DFT results

Task: estimate the r2SCAN result for orthorhombic FePd<sub>6</sub>Cu<sub>2</sub> in #69.
Answer: DOS within ~0.4 eV of E<sub>F</sub> 0.623 states/eV per atom, spin polarization around the Fermi energy -29.77 % and largest atomic spin magnetic moment 3.496 μ_B